Crystal, Case, Method, Result
pre-reactive complex for gas-phase ligand exchange between Nb(CH3)F4 and Al(CH3)3 to form Nb(CH3)2F3 and Al(CH3)2F, singlet, ωB97X-D3(BJ), r(Al–F) for the bond made in the reaction 2.03 Å; Mayer bond index of the Al-F bond that the reaction creates 0.25
pre-reactive complex for gas-phase ligand exchange between Al(C2H5)F2 and Zn(C2H5)2 to form Al(C2H5)2F and Zn(C2H5)F, singlet, ωB97X-D3(BJ), Al-F internuclear distance for the bond broken in going from reactants to products 1.72 Å; Mayer bond order (MBO) of the Al–F bond cleaved during the reaction 0.83; Zn-C internuclear distance for the bond broken in going from reactants to products 2.12 Å; Mayer bond order (MBO) of the Zn–C bond cleaved during the reaction 0.61; r(Al–C) for the bond made in the reaction 2.13 Å; Mayer bond index of the Al-C bond that the reaction creates 0.50